NaLiSn2Cl6 in No. 146 was studied in r²SCAN, where its minimum optical phonon frequency ω_min at the Γ point (imaginary modes negative) equals 49.73 1/cm.